When MgZnO$_2$ (Pmc21) with 12.5% of the Mg sites occupied by Mo (2.6×10²¹ cm⁻³) (ordered alloy, periodic array of neutral dopants, at the undoped r2SCAN lattice, site symmetry 1, no spin-orbit coupling) is calculated with LAK on r2SCAN geometries (remark: not checked against measurements; the host is distorted throughout the cell; another form is close in energy, and other methods may prefer it), the calculated mean position of the majority-spin Mo d level in the band gap with respect to the valence band top is 1.94 eV, the calculated lower edge of the majority-spin in-gap Mo d band relative to the VBM is 1.65 eV, the calculated highest energy of the majority-spin Mo d-like gap state above the top of the valence band is 2.33 eV, the percent occupancy of the majority-spin Mo d level in the forbidden gap is 100 % and the percentage of the majority-spin Mo d level in the gap residing on Mo is 63 %.